Calculated properties

Formula & Case & Theory & Remark & Result \\
\hline
indium gallium oxide (amorphous, 3 In per 1 Ga) & O atom (neighbours Ga at 1.93 Å (which has 5 O), In at 2.08 Å (4 O), In at 2.24 Å (6 O), In at 2.30 Å (5 O); 2.91 Å from the defect) at an O vacancy (charge +1; the missing O was bonded to 3 In; nearest metals In at 2.1 Å, In at 2.3 Å, In at 2.4 Å, In at 2.8 Å and Ga at 3.7 Å) & LAK on r2SCAN geometries & not checked against measurements; a learned potential made the glass; it may ionize in a larger cell; this form is never the stable one in HSE06 & ¹⁷O isotropic hyperfine coupling constant -68.2 MHz; ¹⁷O HFC tensor principal value of least magnitude -56.9 MHz; principal value of A(¹⁷O) with the second-largest magnitude -57.2 MHz; principal ¹⁷O HFCC (largest in magnitude) -90.6 MHz \\
4H-carborundum & vacancy–Te defect pair (Vac$_\text{Si}$–Te$_\text{Si}$), ground-state configuration along the migration path & DFT-r2SCAN & a rival form or path lies close; not checked against measurements & trace of the relaxation volume tensor for q = +1, E$_{F}$ at the VBM -0.3 Å³; relaxation volume for q = +1, E$_{F}$ at the CBM 0.1 Å³ \\